DFT results

At the GGA-PBEsol level, Pb3Zn2S2Se3 [R3m] (on the lattice of Pb3Sn2S2Se3) (remark: without LO-TO splitting) shows a highest phonon wavenumber at q = 0 (without LO–TO splitting) of 218 cm-1.